Simulation summary

[r2SCAN+rVV10//rev-vdW-DF2] WOF4 adsorbed on Si-terminated tetragonal WSi2(112) precovered with 12.9 O per nm², 1.24 nm² cell (remark: the same calculation in rev-vdW-DF2 missed its lab check on clean surfaces; the surface itself rearranges; it may split as it lands; may include a further rebuilding of the surface): adsorption energy E_ads (negative = bound) = -0.79 eV, weakening of adsorption relative to the clean surface (positive if weaker) = -0.16 eV
[r2SCAN+rVV10] SiH2Cl2 adsorbed on graphite(0001), coverage 0.77 per nm², intact (remark: not checked against measurements): adsorption energy (negative if bound) = -0.37 eV
[optB88-vdW//rev-vdW-DF2] Mo(CH2CHCHCH2)3 adsorbed on Mo(110) precovered with 9.1 O per nm², 1.75 nm² cell (remark: the same calculation in rev-vdW-DF2 missed its lab check on clean surfaces): adsorption energy E_ads (negative = bound) = -2.24 eV
[optB88-vdW//rev-vdW-DF2] O2 on Ru(10-15) in the presence of preadsorbed Cp (1.8 × 10¹⁴ cm⁻²), 1.69 nm² cell (remark: the same calculation in rev-vdW-DF2 missed its lab check on clean surfaces; the program warned about an electronic state; an adsorbed state may be short-lived; only a state on top of the layer, and a chemisorbed one may have been missed; it may split as it lands): adsorption energy E_ads (negative = bound) = -0.27 eV
[r2SCAN+rVV10//rev-vdW-DF2] SiH3Cl* on TaSi2(10-12) (Si-terminated) with 6.5 I per nm² pre-adsorbed, 1.53 nm² cell (remark: the same calculation in rev-vdW-DF2 missed its lab check on clean surfaces; the surface itself rearranges; an adsorbed state may be short-lived): adsorption energy E_ads (negative = bound) = -0.27 eV
[vdW-DF2] bare Al(111) with adsorbed AlEt3, coverage 0.91 per nm², intact (remark: the same calculation in r2SCAN+rVV10 missed its lab check; counts from the monomer, though the vapour can be largely dimers): adsorption energy (negative if bound) = -0.65 eV
[r2SCAN+rVV10] MoO2Cl2 adsorbed on a clean 4H-SiC (11-20) slab, coverage 0.93 per nm², intact (remark: this method missed its lab check; partly dissociated, with a bond stretched by over 18%): adsorption energy (negative if bound) = -5.13 eV
[optB88-vdW//rev-vdW-DF2] HCl* on Al3Ta(110) (Al-terminated) with 9.3 C per nm² pre-adsorbed, 1.4 nm² cell (remark: the same calculation in rev-vdW-DF2 missed its lab check on clean surfaces; the surface itself rearranges; an adsorbed state may be short-lived; the layer has a lower arrangement that the search missed; the search may have missed a lower arrangement of the layer; may include a further rebuilding of the surface): adsorption energy E_ads (negative = bound) = -0.44 eV, weakening of adsorption relative to the clean surface (positive if weaker) = -0.14 eV
[RPBE-D3//r2SCAN+rVV10] octafluorocyclobutane adsorbed on fluorinated anatase TiO2(101), with 5.2 terminal F and 5.2 bridging F per nm², coverage 0.86 per nm², intact (remark: not checked against measurements): adsorption energy (negative if bound) = -0.17 eV
[r2SCAN+rVV10//rev-vdW-DF2] CH3C(CH2)CH3 adsorbed on Al-terminated θ-CuAl2(001) precovered with 2.7 (Cp) per nm², 1.83 nm² cell (remark: the same calculation in rev-vdW-DF2 missed its lab check on clean surfaces): adsorption energy E_ads (negative = bound) = -0.60 eV
[RPBE//rev-vdW-DF2] Al(CH3)3 adsorbed on Al/Co-terminated CoAl(110) precovered with 6.6 CH3 per nm², 0.91 nm² cell (remark: the same calculation in rev-vdW-DF2 missed its lab check on clean surfaces): adsorption energy E_ads (negative = bound) = 0.15 eV
[optB88-vdW//rev-vdW-DF2] Co(tmeda)Cl2 adsorbed on Co/Si-terminated CoSi(100) precovered with 10.2 H per nm², 1.56 nm² cell, tmeda: tetramethylethylenediamine (remark: the same calculation in rev-vdW-DF2 missed its lab check on clean surfaces): adsorption energy E_ads (negative = bound) = -1.36 eV, weakening of adsorption relative to the clean surface (positive if weaker) = 2.30 eV
[r2SCAN+rVV10] Hf(NMe2)4 adsorbed on hydroxylated monoclinic ZrO2(-111), with 2.3 terminal OH, 2.3 bridging OH and 2.3 H2O per nm², coverage 0.75 per nm², intact (remark: not checked against measurements; partly dissociated, with a bond stretched by over 18%; at best metastable, as a reacted form is lower in r2SCAN+rVV10; a bond of the surface opens): adsorption energy (negative if bound) = -1.77 eV
[r2SCAN+rVV10 in VASP] CO on the bare niobium (110) surface, coverage 0.81 per nm², intact (remark: this method missed its lab check): adsorption energy (negative if bound) = -3.07 eV
[RPBE-D3//r2SCAN+rVV10] aniline adsorbed on GaN(10-10), with one NH2 on each top Ga and one H on each top N, coverage 1.01 per nm², intact (remark: not checked against measurements): adsorption energy (negative if bound) = -0.69 eV
[r2SCAN+rVV10] WCl5/Si(111):CH3, with each top-layer Si bonded to a single CH3, coverage 0.87 per nm², intact (remark: not checked against measurements; the gap nearly closes, so it's sensitive to the cell and method): adsorption energy (negative if bound) = -0.59 eV
[rev-vdW-DF2] CH3CH(CH3)NCHCH3 on the Ni/Si-terminated NiSi(010) surface (b < a < c setting) (remark: this method missed its lab check): adsorption energy E_ads (negative = bound) = -2.20 eV, ΔEf (vs. CH4(g), NH3(g), H2(g)) = 2.32 eV
[rev-vdW-DF2//r2SCAN+rVV10] Zr(NMe2)4 adsorbed on bare bixbyite In2O3(111), coverage 0.56 per nm², intact (remark: not checked against measurements): adsorption energy (negative if bound) = -2.75 eV
[optB88-vdW//rev-vdW-DF2] N(CH3)2-precovered (3.9 nm⁻²), Si-terminated NbSi2(10-12) with adsorbed SiH2I2, 1.53 nm² cell (remark: the same calculation in rev-vdW-DF2 missed its lab check on clean surfaces; an adsorbed state may be short-lived; it may split as it lands): adsorption energy E_ads (negative = bound) = -0.51 eV
[optB88-vdW//rev-vdW-DF2] Al(CH3)3 on Al/Sc-terminated Al3Sc(111) in the presence of preadsorbed iodine (5.2 × 10¹⁴ atoms/cm²), 1.16 nm² cell (remark: the same calculation in rev-vdW-DF2 missed its lab check on clean surfaces): adsorption energy E_ads (negative = bound) = -0.68 eV
[ωB97M-V//r2SCAN+rVV10] CHF3 on the unhydroxylated, clean rutile SnO2(110) slab, coverage 0.78 per nm², intact (remark: not checked against measurements; depends on the slab's thickness): adsorption energy (negative if bound) = -0.81 eV
[rev-vdW-DF2] AlH(CH3)2 adsorbed on Al/Rh-terminated RhAl(110) precovered with 15.8 Al per nm², 1.01 nm² cell (remark: this method missed its lab check on clean surfaces): adsorption energy E_ads (negative = bound) = -1.49 eV
[RPBE//rev-vdW-DF2] Al(N(CH3)2)F2 adsorbed on Al/Ru-terminated RuAl(110) (remark: the same calculation in rev-vdW-DF2 missed its lab check): adsorption energy E_ads (negative = bound) = -1.09 eV, E_form (ref. Al(s), CH4(g), NH3(g), HF(g), H2(g)) = -1.49 eV
[rev-vdW-DF2] adsorbed Ir(C2H4)2(acac) on iridium (211) carrying 4.4 Al adatoms/nm², 1.82 nm² cell, acac: acetylacetonate (remark: this method missed its lab check on clean surfaces; an adsorbed state may be short-lived): adsorption energy E_ads (negative = bound) = -3.59 eV